Calculated properties

Q: What does PBE0-D3(BJ)//ωB97X-D3(BJ) give for a ligand-exchange intermediate for HfCl4(g) + BBr3(g) → HfBrCl3(g) + BBr2Cl(g) (2S+1 = 1, both reactant-side and product-side bonds present) (remark: not checked against measurements)?
A: The enthalpy at 298 K relative to the separated reactants is -24.7 kJ/mol.

Q: What does r²SCAN-D4//ωB97X-D3(BJ) give for the encounter complex for gas-phase conversion of Ta(CH3)3Cl2 and AlCl3 into Ta(CH3)2Cl3 and Al(CH3)Cl2 by ligand exchange (spin singlet) (remark: not checked against measurements)?
A: The enthalpy at 298 K relative to the separated reactants is -65.6 kJ/mol.

Q: What does PBE0-D3(BJ)//ωB97X-D3(BJ) give for the product complex of the gas-phase protolysis Rh(CH3O)F5 + CH3OH → Rh(CH3O)2F4 + HF (doublet) (remark: not checked against measurements; spin-contaminated; a ground state's spin is unsure)?
A: The enthalpy at 298 K relative to the separated reactants is -145.1 kJ/mol.

Q: What does PBE0-D3(BJ)//ωB97X-D3(BJ) give for the reactant complex of the gas-phase ligand exchange SnCl2 + Si(CH3)3(N(CH3)2) → Sn(N(CH3)2)Cl + SiCl(CH3)3 (spin singlet) (remark: not checked against measurements)?
A: The enthalpy at 298 K relative to the separated reactants is -96.7 kJ/mol.

Q: What does r²SCAN-D4//ωB97X-D3(BJ) give for the entrance-channel complex of the protolysis ScBr3(g) + (CH3)2NNH2(g) → Sc(CH3N(CH3)NH)Br2(g) + HBr(g) (spin singlet) (remark: not checked against measurements)?
A: The enthalpy at 298 K relative to the separated reactants is -183.1 kJ/mol.

Q: What does PW6B95-D3(BJ)//ωB97X-D3(BJ) give for the entrance-channel complex of the protolysis AlF3(g) + CH3C(O)OH(g) → Al(CH3C(O)O)F2(g) + HF(g) (spin singlet) (remark: not checked against measurements)?
A: The enthalpy at 298 K relative to the separated reactants is -172.4 kJ/mol.

Task: estimate the ωB97M-V//ωB97X-D3(BJ) result for an intermediate of the gas-phase ligand exchange Ni(EtCp)2 + Al(CH3)3 → Ni(EtCp)(CH3) + Al(EtCp)(CH3)2 (spin triplet, original bonds retained alongside the new ones) (remark: not checked against measurements).
Answer: enthalpy at 298 K relative to the separated reactants 10.2 kJ/mol

Q: What does PBE0-D3(BJ)//ωB97X-D3(BJ) give for the encounter complex for gas-phase conversion of SnCl2 and SiH(CH3)3 into SnHCl and SiCl(CH3)3 by ligand exchange (spin singlet) (remark: not checked against measurements)?
A: The enthalpy at 298 K relative to the separated reactants is -41.5 kJ/mol.

Task: estimate the r²SCAN-D4//ωB97X-D3(BJ) result for the reactant complex of the gas-phase abstraction Zr(N(CH3)2)4 + OH → Zr(CH3NCH2)(N(CH3)2)3 + H2O (doublet) (remark: not checked against measurements).
Answer: enthalpy at 298 K relative to the separated reactants -252.0 kJ/mol

Task: estimate the ωB97M-V//ωB97X-D3(BJ) result for the reactant complex of the gas-phase protolysis Ir(cod)Cp + HI → Ir(cod)I + CpH (singlet; cod: 1,5-cyclooctadiene) (remark: not checked against measurements).
Answer: enthalpy at 298 K relative to the separated reactants -26.1 kJ/mol

Task: estimate the ωB97M-V//ωB97X-D3(BJ) result for the reactant complex (RC) for the insertion reaction Ti(CH3)Cl3 + SiCl2 → Ti(SiCl3)(CH3)Cl2 in the gas phase (spin singlet) (remark: not checked against measurements).
Answer: enthalpy at 298 K relative to the separated reactants -28.5 kJ/mol

Task: estimate the PBE0-D3(BJ)//ωB97X-D3(BJ) result for the reactant adduct of the vapor-phase abstraction step CrO2Cl2 + CH3 → CrO2Cl + CH3Cl (in the doublet electronic state) (remark: not checked against measurements).
Answer: enthalpy at 298 K relative to the separated reactants -0.5 kJ/mol

Q: What does ωB97M-V//ωB97X-D3(BJ) give for the exit-channel complex of the gas-phase Hf(CH3O)4 + OH → Hf(CH3O)3(HCHO) + H2O abstraction (in the doublet electronic state) (remark: not checked against measurements)?
A: The enthalpy at 298 K relative to the separated reactants is -151.0 kJ/mol.

Task: estimate the PW6B95-D3(BJ)//ωB97X-D3(BJ) result for the reactant complex of the gas-phase abstraction AlH(CH3)2 + O → AlH(CH2)(CH3) + OH (triplet) (remark: not checked against measurements).
Answer: enthalpy at 298 K relative to the separated reactants -164.5 kJ/mol

Task: estimate the ωB97M-V//ωB97X-D3(BJ) result for the reactant complex of the gas-phase protolysis Pt(CH3)2CpCl + HCl → Pt(CH3)CpCl2 + CH4 (spin singlet) (remark: not checked against measurements).
Answer: enthalpy at 298 K relative to the separated reactants -32.0 kJ/mol

Q: What does PBE0-D3(BJ)//ωB97X-D3(BJ) give for the reactant complex of the gas-phase protolysis Rh(C2H4)2Cp + CH3C(O)OH → Rh(CH3C(O)O)(C2H4)2 + CpH (singlet) (remark: not checked against measurements)?
A: The enthalpy at 298 K relative to the separated reactants is -34.5 kJ/mol.

Q: What does PW6B95-D3(BJ)//ωB97X-D3(BJ) give for the reactant complex of the gas-phase protolysis AlH(CH3)2 + (CH3)3CNH2 → AlH((CH3)3CNH)(CH3) + CH4 (spin singlet) (remark: not checked against measurements)?
A: The enthalpy at 298 K relative to the separated reactants is -115.8 kJ/mol.

Q: What does PW6B95-D3(BJ)//ωB97X-D3(BJ) give for the reactant complex of the gas-phase protolysis Hf(N(CH3)2)4 + (CH3)2NNH2 → Hf(CH3N(CH3)NH)(N(CH3)2)3 + HN(CH3)2 (spin singlet) (remark: not checked against measurements)?
A: The enthalpy at 298 K relative to the separated reactants is -53.8 kJ/mol.

Q: What does PBE0-D3(BJ)//ωB97X-D3(BJ) give for the reactant complex of the gas-phase ligand exchange Rh(Me-amd)(CO)2 + Al(CH3)3 → Rh(CH3)(CO)2 + Al(Me-amd)(CH3)2 (singlet; Me-amd: N,N'-dimethylacetamidinate) (remark: not checked against measurements)?
A: The enthalpy at 298 K relative to the separated reactants is -94.3 kJ/mol.

Q: What does ωB97M-V//ωB97X-D3(BJ) give for the product complex (PC) for the ligand exchange TaH(CH3)3Cl(g) + SiH4(g) → TaH2(CH3)3(g) + SiH3Cl(g) (spin singlet) (remark: not checked against measurements)?
A: The enthalpy at 298 K relative to the separated reactants is 22.2 kJ/mol.

Task: estimate the ωB97M-V//ωB97X-D3(BJ) result for an intermediate of the gas-phase ligand exchange Sc(acac)3 + AlH3 → ScH(acac)2 + AlH2(acac) (singlet, with both the old and the new bonds, off the path; acac: acetylacetonate) (remark: not checked against measurements).
Answer: enthalpy at 298 K relative to the separated reactants -112.1 kJ/mol

Q: What does PW6B95-D3(BJ)//ωB97X-D3(BJ) give for the reactant complex of the gas-phase ligand exchange InCl3 + Ga(CH3)3 → In(CH3)Cl2 + Ga(CH3)2Cl (singlet) (remark: not checked against measurements)?
A: The enthalpy at 298 K relative to the separated reactants is -39.9 kJ/mol.

Q: What does r²SCAN-D4//ωB97X-D3(BJ) give for the encounter complex of RhCl(CO) and H2S en route to the oxidative-addition product RhH(SH)Cl(CO) in the gas phase (spin multiplicity 3) (remark: not checked against measurements)?
A: The enthalpy at 298 K relative to the separated reactants is -76.2 kJ/mol.

Task: estimate the r²SCAN-D4//ωB97X-D3(BJ) result for the reactant complex of the gas-phase oxidative addition WCp2 + HF → WHCp2F (spin multiplicity 3) (remark: not checked against measurements; strong spin-orbit coupling is left out).
Answer: enthalpy at 298 K relative to the separated reactants -36.7 kJ/mol

Q: What does PBE0-D3(BJ)//ωB97X-D3(BJ) give for the reactant complex of the gas-phase abstraction Cu(P(CH3)3)(acac) + Cl → Cu(P(CH2)(CH3)2)(acac) + HCl (doublet; acac: acetylacetonate) (remark: not checked against measurements)?
A: The enthalpy at 298 K relative to the separated reactants is -240.2 kJ/mol.

Task: estimate the PW6B95-D3(BJ)//ωB97X-D3(BJ) (ωB97X-V for some structures) result for an intermediate of the gas-phase ligand exchange WOF4 + Al(C2H5)3 → WO(C2H5)F3 + Al(C2H5)2F (singlet, with both the old and the new bonds) (remark: not checked against measurements).
Answer: enthalpy at 298 K relative to the separated reactants -74.8 kJ/mol

Q: What does ωB97M-V//ωB97X-D3(BJ) give for the product complex of the gas-phase protolysis Ru(acac)3 + HI → Ru(acac)2I + Hacac (doublet; Hacac: acetylacetone (enol), acac: acetylacetonate) (remark: not checked against measurements)?
A: The enthalpy at 298 K relative to the separated reactants is -53.3 kJ/mol.

Task: estimate the PW6B95-D3(BJ)//ωB97X-D3(BJ) result for the encounter complex for gas-phase conversion of ScBr3 and SiH2I2 into ScBr2I and SiH2BrI by ligand exchange (spin singlet) (remark: not checked against measurements).
Answer: enthalpy at 298 K relative to the separated reactants -76.3 kJ/mol

Q: What does ωB97M-V//ωB97X-D3(BJ) give for an intermediate complex in the gas-phase protolytic reaction between PtF6 and HI forming PtF5I and HF (triplet, whose only reacting bonds are the old Pt-F and the new H-F) (remark: not checked against measurements; strong spin-orbit coupling is left out)?
A: The enthalpy at 298 K relative to the separated reactants is -291.6 kJ/mol.

Task: estimate the r²SCAN-D4//ωB97X-D3(BJ) result for the product complex of the gas-phase ligand exchange PtF6 + Al(CH3)2Cl → PtClF5 + Al(CH3)2F (triplet) (remark: not checked against measurements; strong spin-orbit coupling is left out).
Answer: enthalpy at 298 K relative to the separated reactants -392.7 kJ/mol

Q: What does PBE0-D3(BJ)//ωB97X-D3(BJ) give for the exit-channel complex of the gas-phase CrO2Cl2 + SiH3 → CrO2Cl + SiH3Cl abstraction (in the doublet electronic state) (remark: not checked against measurements)?
A: The enthalpy at 298 K relative to the separated reactants is -240.9 kJ/mol.

Task: estimate the PBE0-D3(BJ)//ωB97X-D3(BJ) result for the reactant complex (RC) for the insertion reaction IrH(CO)4 + SiF2 → Ir(SiHF2)(CO)4 in the gas phase (spin singlet) (remark: not checked against measurements).
Answer: enthalpy at 298 K relative to the separated reactants -14.4 kJ/mol